First-principles data

| Crystal | Space group | System | Theory | Remark | Result |
|---|---|---|---|---|---|
| the aqueous cleavage of the Si-O bond of Si(CH3)(OH)2-OSiH3 (a cluster model of a low-k organosilicate) by H3PO4 | - | 3 further explicit waters, etchant at 1 mol/L, associative path | ωB97M-V/C-PCM//B3LYP-D4 | this method missed its lab check | largest free energy barrier at 25 °C measured from the reactants or any preceding minimum 86.9 kJ mol⁻¹; base-10 logarithm of the per-bond Eyring rate in s⁻¹ at 25 °C and an etchant concentration of 1 mol L⁻¹ -2.4 |
| W(110)-(2×1)-O (0.5 ML, threefold hollow sites) | - | reaction Hf(NEtMe)4 → C12H31HfN4* + H* (by C-H scission, on the surface's metal atoms; Hf(NEtMe)4 = tetrakis(ethylmethylamido)hafnium), in-plane cell area 1.13 nm², pressure of the gas 10 Pa | transition-state theory on optB88-vdW//r2SCAN+rVV10 | r2SCAN+rVV10 missed its lab check on sticking probabilities; assumes that the H is carried off; crowded by its periodic images; with estimated vibrations | log10 of the net rate per site in s⁻¹ at 150 °C, ignoring competing reactions 4.1; log10 of the net rate per site in s⁻¹ at 250 °C, ignoring competing reactions 4.1; log10 of the net rate per site in s⁻¹ at 350 °C, ignoring competing reactions 4.0; log10 of the net rate per site in s⁻¹ at 450 °C, ignoring competing reactions 4.0 |
| 4H-SiC | P63mc | interstitial Ta, 4H polytype, charge 0, spin 1/2, about C3v symmetry, nucleus: Si with 4 C at 1.78 to 2.01 Å and 1 Ta at 2.25 Å, 2.25 Å from the atom with the most spin, mean of 3 alike | PBEsol on HSE06 geometries | - | local spin population from Voronoi analysis 0.024 electrons |
| Pd2In3 | P-3m1 | (0001) surface orientation, in-plane transport direction orthogonal to [11-20], no grain boundaries, purely diffuse surface scattering | r2SCAN + a Boltzmann size-effect model | not checked against measurements; its bulk resistivity comes from a calculation that missed its lab check | line resistivity at 295 K (5 nm CD, aspect ratio 1) 28.5 μΩ-cm; line resistivity at 295 K (10 nm CD, aspect ratio 1) 18.2 μΩ-cm; line resistivity at 295 K (20 nm CD, aspect ratio 1) 12.8 μΩ-cm |
| gaseous AsHPh | - | name: hydrido(phenyl)arsenic | binary-encounter-Bethe (BEB) theory on Hartree-Fock orbitals with an ωB97M-V threshold | not checked against measurements | total electron ionization (EI) cross-section maximum 16.5 Å²; peak position of the electron-impact ionization cross section 69 eV |
| splitting of chemisorbed AlClF into adsorbed AlF and a chlorine adatom on Al-terminated Al3Ta(110) | - | - | RPBE//rev-vdW-DF2 | this method puts whole depositions too far uphill | reaction energy for separately adsorbed reactants and products 0.45 eV |
| pristine Mo(110) | - | reaction [C5H14NSi]* + Hf(NMe2)4 → NMe2* + [C5H14NSi]Hf(NMe2)3* (Hf(NMe2)4 = tetrakis(dimethylamido)hafnium) at a full inhibitor layer of (dimethylamino)trimethylsilane (bound by SiMe3(NMe2) → SiC5H14N* + ½ H2; 2.0 per nm²), in-plane cell area 1.54 nm², pressure of the gas 10 Pa | transition-state theory on r2SCAN+rVV10 | not checked against measurements; with estimated vibrations | log₁₀ of the Arrhenius prefactor for the surface reaction starting from the adsorbed state, in s⁻¹, at 250 °C 9.1; log10[k(250 °C)/s⁻¹] for the adsorbed precursor state reacting -12.5 |
| single N_Si defect 4.2 Å beneath the Si-terminated TaSi2(10-12) surface | - | relaxed N position: off-site | RPBE on rescaled rev-vdW-DF2 geometries | the same calculation in rev-vdW-DF2 missed its lab check on pure metals | formation energy of substitutional N at the Si site relative to NH3(g) − 3/2 H2(g) and Si(s) 3.36 eV |
| amorphous In-Ga-Zn oxide (In:Ga:Zn = 1:3:6) | - | O atom (bonded to 1 In and 3 Zn; 3.92 Å from the defect) at an O vacancy holding two H (charge +2; as one H on metal and a hydroxyl; the missing O was bonded to 1 Ga and 3 Zn; nearest metals Ga at 1.8 Å, Zn at 2.1 Å, Zn at 2.3 Å, Zn at 2.8 Å and Zn at 3.3 Å) | r²SCAN | such values missed their lab check; a learned potential made the glass; the structure isn't a minimum in HSE06 | ¹⁷O QCC (C_Q) 2.64 MHz; electric-field-gradient (EFG) asymmetry η 0.64 |
| gaseous SiH2(nPr) | - | name: dihydrido(propyl)silicon | ωB97X-D3(BJ) | - | center–ligand internuclear distance R(Si–H) 1.493 angstrom; center–ligand internuclear distance R(Si–C) 1.878 angstrom; ∠C–Si–H 111 deg; hydrogen–silicon–hydrogen angle 109 deg |
| Li interstitial in a-Sc2O3 | - | εF = Eg/2, referenced to the VBM | PBEsol on r2SCAN geometries | not checked against measurements; a learned potential made the glass | charge state with the lowest formation energy 1 e |
| gas-phase dissociation Rh(acac)3 → Rh(acac)2 + acac | - | acac: acetylacetonato | B2GP-PLYP-D3(BJ)//ωB97X-D3(BJ) | not checked against measurements | bond dissociation energy (BDE) at 0 K 3.13 eV |
| gas-phase ion-pair formation e⁻ + EtOH → OEt⁺ (rearranged) + H⁻ + e⁻ | - | parent molecule: ethanol | CCSD(T)//ωB97X-D3(BJ) | not checked against measurements | minimum energy thermochemically required for the reaction at 0 K 10.02 eV |
| bare Pt(111) versus amorphous SiO2 with 4.1 OH per nm² | - | initial uptake of tricarbonyl(trimethylenemethane)ruthenium after the inhibitor acetylacetone (enol) (100 Pa; a layer with a one-molecule gap in each cell wherever it stays), precursor at 10 Pa | transition-state theory on rev-vdW-DF2//r2SCAN+rVV10 (no better than guessing on published processes) | this method missed its lab check on sticking probabilities; first steps on ideal surfaces, not a film's selectivity; one patch of a glass that a learned potential made; the limits are for a further step that takes 1 s or no time; the reference surface relaxed to a lower form; the slab has a lower form; this approach missed its lab check on selectivity; uptake on Pt(111) may be too high | lower bound on log10(r_uptake on Pt(111) / r_uptake on SiO2) at 250 °C 7.9; lower bound on log10(r_uptake on Pt(111) / r_uptake on SiO2) at 350 °C 4.3; upper bound on log10 of the uptake-rate ratio, Pt(111) to SiO2, at 250 °C 10.3; upper bound on log10 of the uptake-rate ratio, Pt(111) to SiO2, at 350 °C 11.6 |
| gaseous MnI3⁻ | - | sextet, anion of: manganese triiodide | ωB97X-D3(BJ) | - | zero-point energy EZP 0.051 eV |
| an O vacancy with added N near the interface of amorphous Al2O3 on amorphous InGaZnO4 | - | 6.4 Å into the amorphous InGaZnO4 from interface 1 | HISS | one site in one model; the defect moves or rebonds away from this site; a lower structure may be missing; includes a wider rearrangement of the stack; not checked against measurements | passivation reaction energy referenced to N2 molecules, with the Fermi level at mid-gap of amorphous InGaZnO4 (negative = exothermic) 1.18 eV; ΔE of the reaction defect + NH3 → passivated defect + 3/2 H2 at EF = midgap of amorphous InGaZnO4 (ΔE < 0 exothermic) 2.41 eV |
| interstitial C at the coincidence interface of NiAl(110) with bcc Ta(110) | - | areal solute density 1/0.70 nm⁻², commensurate 2:3 surface cells, θ = 0°, ε(Ta) = 0.1%, 0.1% | RPBE | not checked against measurements; an idealized interface, with no sites tried inside the Ta | energy of the solute at its most stable segregation site minus that at an interstitial site in bulk NiAl -3.50 eV |
| Ru(CO)4 adsorbed on Ru(0001) precovered with 7.9 O per nm² | - | 1.02 nm² cell | rev-vdW-DF2 | this method missed its lab check on clean surfaces | chemisorption or physisorption energy (negative if bound) -2.74 eV |
| isolated neutral Ni–Ta atom pair | - | lowest-energy state found, with respect to the isolated atoms | scalar-relativistic CCSD(T) | not checked against measurements; lacks spin-orbit coupling, which matters here; less sure, as one determinant describes the pair poorly | pair interaction energy at an interatomic distance of 1 Å 131.2 eV; pair interaction energy at an interatomic distance of 1.1 Å 77.48 eV; pair interaction energy at an interatomic distance of 1.2 Å 45.43 eV |
| reaction Ti(C6H6)2* → Ti(C6H6)* + C6H6* on Si-terminated C54-TiSi2(111) precovered with 17.6 Si per nm² | - | surface cell area 1.82 nm² | RPBE//rev-vdW-DF2 | the layer is metastable; DFT didn't follow the whole path; the clean surface's cell may differ in width; the clean surface's value is doubtful | ΔETS relative to the clean surface (gas-phase reference for both) -0.09 eV |
| dissociative electron capture by gaseous AsOF to give AsF + O⁻ | - | - | B2GP-PLYP-D3(BJ)//ωB97X-D3(BJ) | not checked against measurements | minimum energy thermochemically required for the reaction at 0 K 4.14 eV |
| amorphous form of Ga2O3 | - | O atom (bonded to 3 Ga at 1.83 to 2.22 Å), defect-free, melt-quenched sample 4 | HSE06 on r2SCAN geometries | such values missed their lab check; a learned potential made the glass | ¹⁷O QCC (C_Q) 5.67 MHz |
| Ru on Rh(110) in pseudomorphic registry | - | - | rev-vdW-DF2 | the same calculation in r2SCAN+rVV10 missed its lab check on wetting | differential formation energy per atom of monolayer 1, unstrained bulk metal reference (wetting if negative) 0.43 eV; ΔEf (ML 2) per atom vs. unstrained bulk metal 0.03 eV; ΔEf (ML 3) per atom vs. unstrained bulk metal 0.09 eV; surface energy change Δγ at 1 ML, with the film metal referenced to its bulk 0.67 J m⁻²; first-layer binding energy per atom with respect to isolated gas-phase atoms (positive if bound) 6.73 eV; E_buried − E_overlayer per film atom, for the first monolayer under the top substrate layer -0.35 eV |
| Al cluster with 5 atoms on Cu(111) | - | unreacted with the surface | RPBE | the same calculation in r2SCAN+rVV10 missed its lab check; a larger cell may hold a lower, longer shape | energy of the heaped or upright form less the flat-lying form 0.50 eV |